{"formula": "rubidium aluminum tungstate", "sg": "P3̄m1", "case": "neutral Al-site vacancy (V(Al)), in the aluminum-rich limit", "xc": "r²SCAN+U", "E_form [eV]": 12.4}
{"formula": "Mn-Fe-Sn compound MnFe₂Sn₃", "sg": "Cmmm", "case": "neutral Fe-site vacancy (V(Fe)), in the iron-rich limit", "xc": "DFT-r2SCAN", "E_form [eV]": 0.5}
{"formula": "scandium indium selenide (Sc₂InSe₄)", "sg": "Cmcm", "case": "neutral Se-site vacancy (V(Se)), in the selenium-rich limit", "xc": "DFT-r2SCAN", "E_form [eV]": 1.7}
{"formula": "ScSbS₃", "sg": "Pnma", "case": "neutral S-site vacancy (V(S)), in the sulfur-rich limit", "xc": "r²SCAN+rVV10", "E_form [eV]": 2.1}
{"formula": "α-chromia", "case": "neutral O-site vacancy (V(O)), in the oxygen-rich limit", "xc": "r²SCAN+U", "E_form [eV]": 5.7}
{"formula": "lead bismuth nickel oxide (PbBi₂NiO₆)", "sg": "P2₁/c", "case": "neutral O-site vacancy (V(O)), in the oxygen-rich limit", "xc": "r²SCAN+rVV10", "E_form [eV]": 1.6}
{"formula": "scheelite-type OsKO₄", "case": "neutral O-site vacancy (V(O)), in the oxygen-rich limit", "xc": "DFT-r2SCAN", "E_form [eV]": 2.4}
{"formula": "BiMoO4", "sg": "Pnna", "case": "neutral O vacancy, O-rich", "xc": "DFT-r2SCAN", "E_form [eV]": 3.8}
{"formula": "Ba-Au-Ga compound BaAu₅Ga₃", "sg": "Cmcm", "case": "neutral Ga-site vacancy (V(Ga)), in the gallium-rich limit", "xc": "DFT-r2SCAN", "E_form [eV]": 1.1}
{"formula": "cesium magnesium scandium selenide (CsMgScSe₃)", "sg": "Cmcm", "case": "neutral Se-site vacancy (V(Se)), in the selenium-rich limit", "xc": "DFT-HSE06", "E_form [eV]": 3.6}
{"formula": "Zn₃Se₂S", "sg": "Cc", "case": "neutral Se-site vacancy (V(Se)), in the selenium-rich limit", "xc": "DFT-r2SCAN", "E_form [eV]": 3.9}
{"formula": "cadmium zinc sulfide (CdZn₂S₃)", "sg": "Cc", "case": "neutral Cd-site vacancy (V(Cd)), in the cadmium-rich limit", "xc": "DFT-r2SCAN", "E_form [eV]": 4.2}